{"formula": "Cd3Zn3S5Se", "sg": "P3m1", "xc": "GGA-PBEsol", "remark": "doubtful", "static dielectric constant": 9.8}
{"formula": "trigonal BaLaGa2Ge2", "sg": "P-3m1, No. 164", "xc": "AM05", "density of states within about 0.2 eV of the Fermi level [states/eV per atom]": 0.455}
{"formula": "rhombohedral Ge2AlTaO6", "sg": "R-3m, No. 166", "xc": "HSE", "formation energy [eV per atom]": -2.05}
{"formula": "TaV2C2", "sg": "R-3m", "case": "on the lattice of HfV2C2", "xc": "r2SCAN-L", "density of states within about 0.2 eV of the Fermi level [states/eV per atom]": 0.591}
{"formula": "rhombohedral BaBi2O4", "sg": "R-3m, No. 166", "xc": "rMGGAC", "hole mass (harmonic mean over directions) [m_e]": 1.253}
{"formula": "orthorhombic BeCd2S3", "sg": "Cmc21, No. 36", "xc": "r²SCAN", "static dielectric constant": 9.0}
{"formula": "tetragonal Cd3IrAu2", "sg": "P4/mmm, No. 123", "case": "lattice parameters set to Mg3IrAu2 values", "xc": "BEEF-vdW", "density of states within about 0.2 eV of the Fermi level [states/eV per atom]": 0.278}
{"formula": "rhombohedral Ru2CoAl4", "sg": "R-3m, No. 166", "case": "uniaxial strain ε = -2% along [11-20]", "xc": "r²SCAN", "lowest optical phonon at the zone centre (negative if imaginary) [cm⁻¹]": 110.3}
{"formula": "tetragonal Cu2Al", "sg": "I4/mmm, No. 139", "xc": "vdW-DF3-opt2", "remark": "without LO-TO splitting", "highest zone-center phonon frequency [cm⁻¹]": 295}
{"formula": "cubic TiTaNb2", "sg": "F-43m, No. 216", "xc": "HISS+SOC", "density of states within about 0.2 eV of the Fermi level [states/eV per atom]": 1.341, "mean Fermi velocity [10⁵ m/s]": 4.457}
{"formula": "orthorhombic Ru3CuAl4", "sg": "Pmmm, No. 47", "xc": "GGA-PBEsol", "remark": "without LO-TO splitting", "highest zone-center phonon frequency [cm⁻¹]": 406}
{"formula": "hexagonal TaGe", "sg": "P-6m2, No. 187", "xc": "vdW-DF", "volume [Å³ per atom]": 17.8}